First-principles data

| compound | symmetry | case | functional | remark | result |
|---|---|---|---|---|---|
| baddeleyite-type hafnium(IV) oxide | - | nitrogen interstitial neighboring titanium on the hafnium site (N$_{i}$–Ti$_{Hf}$), total magnetic moment 0 μB for q = +1 and 1 μB for q = 0, metastable configuration at q = 0 | HSE06 + one-dimensional multiphonon theory | one charge is never the lowest (negative U); other routes probably dominate; such values missed their lab check badly, and real capture can be far faster | direct multiphonon capture cross-section at 300 K (electron capture at charge +1) 6.8e-18 cm²; direct multiphonon capture cross-section at 150 K (electron capture at charge +1) 4.6e-18 cm²; direct multiphonon capture cross-section at 450 K (electron capture at charge +1) 1.5e-17 cm²; direct multiphonon capture coefficient at 300 K (electron capture at charge +1) 6.3e-11 cm³/s; activation energy of the capture cross-section near 300 K (electron capture at charge +1) 0.04 eV |
| anatase titanium(IV) oxide | - | cobalt on the titanium site (Co$_{Ti}$), total magnetic moment 3 μB for q = 0 and 4 μB for q = -1, metastable configuration at q = 0 | DD-r²SCAN + one-dimensional multiphonon theory with HSE06 coupling | the same atoms are lower as another defect; a lower electronic state was found; other routes probably dominate; depends on where the coupling is taken; such values missed their lab check badly, and real capture can be far faster | direct multiphonon capture cross-section at 300 K (electron capture at charge 0) 1.1e-23 cm² |
| disilicon dinitride oxide (Si$_{2}$N$_{2}$O) | #36 | chromium on the silicon site (Cr$_{Si}$), N↑ − N↓ equivalent to 2 μB at q = 0 and 3 μB at q = -1 | r²SCAN + one-dimensional multiphonon theory with HSE06 coupling | from an extrapolated curve; other routes probably dominate; such values missed their lab check badly, and real capture can be far faster | direct multiphonon capture cross-section at 300 K (hole capture at charge -1) 2.6e-21 cm² |
| bixbyite diindium trioxide | - | vacant indium site neighboring tin on the indium site (Va$_{In}$–Sn$_{In}$), In sites: CN = 6 to O, d$_{avg}$ = 2.18 Å, and CN = 6 to O, d$_{avg}$ = 2.19 Å, M = 1 μB (q = -1), 0 μB (q = -2), metastable at q = -2 | HSE06 + one-dimensional multiphonon theory | one charge is never the lowest (negative U); such values missed their lab check badly, and real capture can be far faster | direct multiphonon capture cross-section at 300 K (electron capture at charge -1) 5.7e-17 cm²; direct multiphonon capture cross-section at 150 K (electron capture at charge -1) 2.7e-17 cm²; direct multiphonon capture cross-section at 450 K (electron capture at charge -1) 7.1e-17 cm²; direct multiphonon capture coefficient at 300 K (electron capture at charge -1) 1.4e-09 cm³/s; activation energy of the capture cross-section near 300 K (electron capture at charge -1) 0.02 eV |
| c-boron nitride | - | zinc on the boron site, spin-polarized, total moment 2 μB at charge state +1 and 1 μB at charge state 0 | DD-r²SCAN + one-dimensional multiphonon theory with HSE06 coupling | from an extrapolated curve; such values missed their lab check badly, and real capture can be far faster | direct multiphonon capture cross-section at 300 K (hole capture at charge 0) 1.9e-14 cm² |
| indium gallium zinc oxide (InGaZnO$_{4}$) | #10 | antisite zinc on the gallium sublattice neighboring nitrogen on the oxygen site (Zn$_{Ga}$–N$_{O}$), ordered-cation cell, O site, neighbours 2 Ga + 2 Zn, d$_{avg}$ = 1.99 Å, M = 2 μB (q = +2), M = 1 μB (q = +1), metastable at q = +1 | HISS + one-dimensional multiphonon theory with HSE06 coupling | one charge is never the lowest (negative U); other routes probably dominate; such values missed their lab check badly, and real capture can be far faster | direct multiphonon capture cross-section at 300 K (electron capture at charge +2) 1.8e-16 cm² |
| alpha-gallium mononitride | - | hydrogen interstitial neighboring sulfur on the nitrogen site (H$_{i}$–S$_{N}$), total magnetic moment 1 μB for q = +1 and 0 μB for q = 0, metastable configuration at q = +1 | HSE06 + one-dimensional multiphonon theory | one charge is never the lowest (negative U); the pair isn't bound at some charges; such values missed their lab check badly, and real capture can be far faster | direct multiphonon capture cross-section at 300 K (hole capture at charge 0) 8.9e-17 cm²; direct multiphonon capture cross-section at 150 K (hole capture at charge 0) 9.4e-17 cm²; direct multiphonon capture cross-section at 450 K (hole capture at charge 0) 1e-16 cm²; direct multiphonon capture coefficient at 300 K (hole capture at charge 0) 9e-10 cm³/s; activation energy of the capture cross-section near 300 K (hole capture at charge 0) 0.01 eV |
| β-carborundum | - | magnesium on the silicon site (Mg$_{Si}$), N↑ − N↓ equivalent to 3 μB at q = +1 and 2 μB at q = 0 | DD-r²SCAN + one-dimensional multiphonon theory with HSE06 coupling | from an extrapolated curve; such values missed their lab check badly, and real capture can be far faster | direct multiphonon capture cross-section at 300 K (hole capture at charge 0) 2.8e-15 cm² |
| α-aluminum(III) oxide | - | hydrogen interstitial neighboring zinc on the aluminum site (H$_{i}$–Zn$_{Al}$), total magnetic moment 0 μB for q = 0 and 1 μB for q = -1, metastable configuration at q = 0 | HSE06 + one-dimensional multiphonon theory | one charge is never the lowest (negative U); one vibration describes it poorly; from an extrapolated curve; such values missed their lab check badly, and real capture can be far faster | direct multiphonon capture cross-section at 300 K (electron capture at charge 0) 3.4e-20 cm²; direct multiphonon capture cross-section at 150 K (electron capture at charge 0) 2.9e-20 cm²; direct multiphonon capture cross-section at 450 K (electron capture at charge 0) 1.6e-19 cm²; direct multiphonon capture coefficient at 300 K (electron capture at charge 0) 6.4e-13 cm³/s; activation energy of the capture cross-section near 300 K (electron capture at charge 0) 0.05 eV |
| diamond cubic elemental silicon | - | fluorine interstitial neighboring platinum on a lattice site (F$_{i}$–Pt$_{Si}$), total magnetic moment 1 μB for q = 0 and 0 μB for q = -1, metastable configuration at q = -1 | HISS + one-dimensional multiphonon theory with HSE06 coupling | such values missed their lab check badly, and real capture can be far faster | direct multiphonon capture cross-section at 300 K (electron capture at charge 0) 1.1e-15 cm² |
| zinc-blende gallium monoarsenide | #216 | vacant arsenic site neighboring beryllium on the gallium site (Va$_{As}$–Be$_{Ga}$), N↑ − N↓ equivalent to 0 μB at q = +2 and 1 μB at q = +1 | r²SCAN + one-dimensional multiphonon theory with HSE06 coupling | one charge is never the lowest (negative U); such values missed their lab check badly, and real capture can be far faster | direct multiphonon capture cross-section at 300 K (hole capture at charge +1) 5.9e-17 cm² |
| 2H-aluminium nitride | - | antisite aluminum on the nitrogen sublattice (Al$_{N}$), total magnetic moment 1 μB for q = +3 and 0 μB for q = +2, metastable configuration at q = +2 | HSE06 + one-dimensional multiphonon theory | one charge is never the lowest (negative U); other routes probably dominate; such values missed their lab check badly, and real capture can be far faster | direct multiphonon capture cross-section at 300 K (electron capture at charge +3) 2.2e-24 cm²; direct multiphonon capture cross-section at 450 K (electron capture at charge +3) 1.5e-23 cm²; direct multiphonon capture coefficient at 300 K (electron capture at charge +3) 4.6e-17 cm³/s; activation energy of the capture cross-section near 300 K (electron capture at charge +3) 0.09 eV |
| hexagonal lanthanum sesquioxide | #164 | copper on the lanthanum site (Cu$_{La}$), N↑ − N↓ equivalent to 1 μB at q = +1 and 0 μB at q = 0 | HISS + one-dimensional multiphonon theory with HSE06 coupling | it has rearranged away from the named sites; the same atoms are lower as another defect; the host also self-traps holes; from an extrapolated curve; such values missed their lab check badly, and real capture can be far faster | direct multiphonon capture cross-section at 300 K (hole capture at charge 0) 5.9e-15 cm² |
| zinc-blende ZnS | F-43m | N on S's site, net spin 1 μB at charge 0 and 0 μB at charge -1 | DD-r²SCAN + one-dimensional multiphonon theory with HSE06 coupling | one vibration describes it poorly; from an extrapolated curve; near or past the s-wave limit, so it only shows fast capture; such values missed their lab check badly, and real capture can be far faster | direct multiphonon capture cross-section at 300 K (hole capture at charge -1) 1.5e-12 cm² |
| ordered Hf$_{0.5}$Zr$_{0.5}$O$_{2}$ | #7 | oxygen divacancy (Va$_{O}$–Va$_{O}$), on the O site with 2 Hf + 1 Zr neighbours at a mean 2.11 Å and the O site with 2 Hf + 2 Zr neighbours at a mean 2.19 Å, net spin 1 μB at charge -1 and 0 μB at charge -2, metastable configuration at charge -1 | DD-r²SCAN + one-dimensional multiphonon theory with HSE06 coupling | one charge is never the lowest (negative U); such values missed their lab check badly, and real capture can be far faster | direct multiphonon capture cross-section at 300 K (electron capture at charge -1) 3.8e-16 cm² |
| diamond-cubic germanium | #227 | phosphorus on a lattice site neighboring bismuth on a lattice site (P$_{Ge}$–Bi$_{Ge}$), N↑ − N↓ equivalent to 0 μB at q = +2 and 1 μB at q = +1 | DD-r²SCAN + one-dimensional multiphonon theory with HSE06 coupling | one charge is never the lowest (negative U); the pair isn't bound at some charges; from an extrapolated curve; other routes probably dominate; such values missed their lab check badly, and real capture can be far faster | direct multiphonon capture cross-section at 300 K (electron capture at charge +2) 9.8e-16 cm² |
| B1 magnesium monoxide | - | mercury on the magnesium site (Hg$_{Mg}$), N↑ − N↓ equivalent to 2 μB at q = +2 and 1 μB at q = +1 | DD-r²SCAN + one-dimensional multiphonon theory with HSE06 coupling | other routes probably dominate; depends on where the coupling is taken; such values missed their lab check badly, and real capture can be far faster | direct multiphonon capture cross-section at 300 K (hole capture at charge +1) 1.8e-21 cm² |
| argutite (germanium(IV) oxide) | - | tungsten on the germanium site (W$_{Ge}$), N↑ − N↓ equivalent to 1 μB at q = +1 and 2 μB at q = 0 | HSE06 + one-dimensional multiphonon theory | other routes probably dominate; depends on where the coupling is taken; such values missed their lab check badly, and real capture can be far faster | direct multiphonon capture cross-section at 300 K (electron capture at charge +1) 3.5e-19 cm²; direct multiphonon capture cross-section at 150 K (electron capture at charge +1) 6.6e-19 cm²; direct multiphonon capture cross-section at 450 K (electron capture at charge +1) 2.6e-19 cm²; direct multiphonon capture coefficient at 300 K (electron capture at charge +1) 7.9e-12 cm³/s; activation energy of the capture cross-section near 300 K (electron capture at charge +1) -0.02 eV |
| β-gallium sesquioxide | #12 | potassium on the gallium site (K$_{Ga}$), Ga site, CN = 6 (O), d$_{avg}$ = 2.00 Å, M = 1 μB (q = -1), 0 μB (q = -2) | DD-r²SCAN + one-dimensional multiphonon theory with HSE06 coupling | one charge is never the lowest (negative U); the host also self-traps holes; from an extrapolated curve; such values missed their lab check badly, and real capture can be far faster | direct multiphonon capture cross-section at 300 K (hole capture at charge -2) 2.6e-16 cm² |
| beta-trisilicon tetranitride | #176 | carbon on the silicon site neighboring boron on the silicon site (C$_{Si}$–B$_{Si}$), total magnetic moment 1 μB for q = 0 and 0 μB for q = -1, metastable configuration at q = -1 | DD-r²SCAN + one-dimensional multiphonon theory with HSE06 coupling | the pair isn't bound at some charges; from an extrapolated curve; such values missed their lab check badly, and real capture can be far faster | direct multiphonon capture cross-section at 300 K (hole capture at charge -1) 1.4e-16 cm² |
| antiferrodistortive strontium titanium trioxide | - | silver on the titanium site (Ag$_{Ti}$), N↑ − N↓ equivalent to 2 μB at q = -1 and 1 μB at q = -2 | HSE06 + one-dimensional multiphonon theory | the carrier changes its orbital on the way; depends on the cell's size; may include a distortion of the host itself; other routes probably dominate; depends on where the coupling is taken; such values missed their lab check badly, and real capture can be far faster | direct multiphonon capture cross-section at 300 K (hole capture at charge -2) 5.4e-17 cm²; direct multiphonon capture cross-section at 150 K (hole capture at charge -2) 3.6e-17 cm²; direct multiphonon capture cross-section at 450 K (hole capture at charge -2) 7.4e-17 cm²; direct multiphonon capture coefficient at 300 K (hole capture at charge -2) 3.5e-10 cm³/s; activation energy of the capture cross-section near 300 K (hole capture at charge -2) 0.02 eV |
| cubic boron monoarsenide | #216 | manganese on the boron site (Mn$_{B}$), N↑ − N↓ equivalent to 3 μB at q = +1 and 4 μB at q = 0 | HISS + one-dimensional multiphonon theory with HSE06 coupling | may be a broken-symmetry spin state; the carrier changes its orbital on the way; such values missed their lab check badly, and real capture can be far faster | direct multiphonon capture cross-section at 300 K (hole capture at charge 0) 3.2e-14 cm² |
| rutile tin(IV) oxide | #136 | technetium on the tin site (Tc$_{Sn}$), N↑ − N↓ equivalent to 1 μB at q = +2 and 2 μB at q = +1 | HSE06 + one-dimensional multiphonon theory | other routes probably dominate; depends on where the coupling is taken; such values missed their lab check badly, and real capture can be far faster | direct multiphonon capture cross-section at 300 K (electron capture at charge +2) 7.4e-22 cm²; direct multiphonon capture cross-section at 150 K (electron capture at charge +2) 4.5e-22 cm²; direct multiphonon capture cross-section at 450 K (electron capture at charge +2) 2.1e-21 cm²; direct multiphonon capture coefficient at 300 K (electron capture at charge +2) 1.8e-14 cm³/s; activation energy of the capture cross-section near 300 K (electron capture at charge +2) 0.05 eV |
| m-zirconium(IV) oxide | - | silver on the zirconium site (Ag$_{Zr}$), N↑ − N↓ equivalent to 1 μB at q = -2 and 0 μB at q = -3 | HSE06 + one-dimensional multiphonon theory | such values missed their lab check badly, and real capture can be far faster | direct multiphonon capture cross-section at 300 K (electron capture at charge -2) 2.2e-23 cm²; direct multiphonon capture cross-section at 450 K (electron capture at charge -2) 4.1e-22 cm²; direct multiphonon capture coefficient at 300 K (electron capture at charge -2) 1.5e-16 cm³/s; activation energy of the capture cross-section near 300 K (electron capture at charge -2) 0.18 eV |